{"formula": "Rh8PdPt", "sg": "P4/m", "xc": "PBEsol", "D(E) averaged from about 0.2 eV below to about 0.2 eV above EF [states/eV per atom]": 1.482, "polycrystalline shear modulus in the Voigt-Reuss-Hill approximation [GPa]": 152.2, "polycrystalline Young's modulus (Hill) [GPa]": 387.6, "C11 [GPa]": 463.2, "C12 [GPa]": 183.3, "C13 [GPa]": 208.6}
{"formula": "Rh2PtNiAl4", "sg": "R-3m", "case": "+3% shear strain between [1-100] and [0001]", "xc": "r2SCAN", "D(E) averaged from about 0.2 eV below to about 0.2 eV above EF [states/eV per atom]": 0.517, "energy difference ΔE with respect to the unstrained lattice [meV per atom]": 0.284, "shear stress component [GPa]": 0.288}
{"formula": "antiperovskite Sc3InN", "sg": "#221", "xc": "LDA", "D(E) averaged from about 0.2 eV below to about 0.2 eV above EF [states/eV per atom]": 0.441}
{"formula": "VCu5", "sg": "Cmmm", "xc": "HSE06", "remark": "not the ground state; doubtful: the cell isn't fully relaxed", "D(E) averaged from about 0.2 eV below to about 0.2 eV above EF [states/eV per atom]": 0.253, "spin polarisation of the electronic states near the Fermi level [%]": -35.63, "largest on-site spin moment [μB]": 2.447}
{"formula": "ordered Si0.75Ge0.25", "sg": "#225", "case": "in the Ga3Ge lattice", "xc": "WC", "remark": "doubtful: the k-mesh, or the interpolation on it, may be too coarse", "D(E) averaged from about 0.2 eV below to about 0.2 eV above EF [states/eV per atom]": 0.474, "mean magnitude of the group velocity on the Fermi surface [10⁵ m/s]": 13.30}
{"formula": "Sr2Ru2NiIrAs4", "sg": "#21", "xc": "HISS", "D(E) averaged from about 0.2 eV below to about 0.2 eV above EF [states/eV per atom]": 0.292}
{"formula": "Ge2Sn4SiC", "sg": "#38", "case": "[100] axis strained by +1.6%, remaining dimensions unchanged", "xc": "LDA", "D(E) averaged from about 0.2 eV below to about 0.2 eV above EF [states/eV per atom]": 0.164, "energy difference ΔE with respect to the unstrained lattice [meV per atom]": 2.148, "uniaxial stress σ (positive in tension) [GPa]": 1.779}
{"formula": "Au", "sg": "#166", "xc": "AM05", "D(E) averaged from about 0.2 eV below to about 0.2 eV above EF [states/eV per atom]": 0.289, "mean magnitude of the group velocity on the Fermi surface [10⁵ m/s]": 12.75}
{"formula": "Ti3Sn", "sg": "#221", "case": "-1.6% biaxial strain parallel to (001)", "xc": "PBEsol", "D(E) averaged from about 0.2 eV below to about 0.2 eV above EF [states/eV per atom]": 1.408, "mean magnitude of the group velocity on the Fermi surface [10⁵ m/s]": 2.013, "energy difference ΔE with respect to the unstrained lattice [meV per atom]": 1.319, "⟨σ∥⟩ (tension positive) [GPa]": -0.772}
{"formula": "NbNi2Ag", "sg": "#123", "xc": "HSE06", "D(E) averaged from about 0.2 eV below to about 0.2 eV above EF [states/eV per atom]": 0.490, "mean magnitude of the group velocity on the Fermi surface [10⁵ m/s]": 5.548}
{"formula": "VCrIr3Co3", "sg": "#187", "xc": "LAK", "remark": "doubtful: the cells may be in different spin or electronic states, so their differences needn't come from the stated change", "D(E) averaged from about 0.2 eV below to about 0.2 eV above EF [states/eV per atom]": 0.790, "spin polarisation of the electronic states near the Fermi level [%]": -8.04, "largest on-site spin moment [μB]": 2.690}
{"formula": "Ge3S3Se2Te", "sg": "#156", "case": "in the Hf3S3Se2Te lattice", "xc": "rVV10", "D(E) averaged from about 0.2 eV below to about 0.2 eV above EF [states/eV per atom]": 0.450}
{"formula": "ScCuPb", "sg": "#216", "xc": "LDA", "D(E) averaged from about 0.2 eV below to about 0.2 eV above EF [states/eV per atom]": 0.166, "mean magnitude of the group velocity on the Fermi surface [10⁵ m/s]": 4.073}
{"formula": "Cu3Au-type Pt3Sn", "case": "+1% biaxial (111) strain at constant perpendicular cell length", "xc": "rMS-RPBEl", "D(E) averaged from about 0.2 eV below to about 0.2 eV above EF [states/eV per atom]": 0.317, "mean magnitude of the group velocity on the Fermi surface [10⁵ m/s]": 3.122, "energy difference ΔE with respect to the unstrained lattice [meV per atom]": 4.772, "⟨σ∥⟩ (tension positive) [GPa]": 4.825}
{"formula": "Ba2Zn4AlGaGe2", "sg": "#38", "case": "in the Ba2Zn4AlGaSn2 lattice", "xc": "r2SCAN", "D(E) averaged from about 0.2 eV below to about 0.2 eV above EF [states/eV per atom]": 0.357}
{"formula": "Ti2Pt3", "sg": "I4/mmm", "xc": "r2SCAN+SOC", "D(E) averaged from about 0.2 eV below to about 0.2 eV above EF [states/eV per atom]": 0.880}
{"formula": "Al3PBi2", "sg": "#156", "xc": "vdW-DF3-opt1", "D(E) averaged from about 0.2 eV below to about 0.2 eV above EF [states/eV per atom]": 0.052}
{"formula": "ScZr3C", "sg": "#221", "xc": "r2SCAN", "D(E) averaged from about 0.2 eV below to about 0.2 eV above EF [states/eV per atom]": 0.971, "polycrystalline shear modulus in the Voigt-Reuss-Hill approximation [GPa]": 62.68, "polycrystalline Young's modulus (Hill) [GPa]": 160.2, "C11 [GPa]": 207.3, "C12 [GPa]": 77.06, "C44 [GPa]": 61.09}
{"formula": "NbPt", "sg": "#123", "xc": "PBEsol+SOC", "D(E) averaged from about 0.2 eV below to about 0.2 eV above EF [states/eV per atom]": 0.595}
{"formula": "Cu2Al3", "sg": "#164", "case": "uniaxial strain ε = +1% along [11-20]", "xc": "TM", "D(E) averaged from about 0.2 eV below to about 0.2 eV above EF [states/eV per atom]": 0.243, "energy difference ΔE with respect to the unstrained lattice [meV per atom]": 0.211, "uniaxial stress σ (positive in tension) [GPa]": 1.211}
{"formula": "Pt2Ag", "sg": "#164", "xc": "MS0", "D(E) averaged from about 0.2 eV below to about 0.2 eV above EF [states/eV per atom]": 0.979, "mean magnitude of the group velocity on the Fermi surface [10⁵ m/s]": 4.689}
{"formula": "Pt2AgAu", "sg": "#10", "case": "+2% biaxial (001) strain at constant perpendicular cell length", "xc": "PBEsol", "D(E) averaged from about 0.2 eV below to about 0.2 eV above EF [states/eV per atom]": 0.550, "mean magnitude of the group velocity on the Fermi surface [10⁵ m/s]": 5.633, "energy difference ΔE with respect to the unstrained lattice [meV per atom]": 18.60, "⟨σ∥⟩ (tension positive) [GPa]": 8.790}
{"formula": "CdY3N", "sg": "#47", "xc": "HSE12s", "D(E) averaged from about 0.2 eV below to about 0.2 eV above EF [states/eV per atom]": 0.497}
{"formula": "TaMoAsP", "sg": "#44", "case": "in the TaNbAsP lattice", "xc": "HSE06", "D(E) averaged from about 0.2 eV below to about 0.2 eV above EF [states/eV per atom]": 0.298, "mean magnitude of the group velocity on the Fermi surface [10⁵ m/s]": 5.714}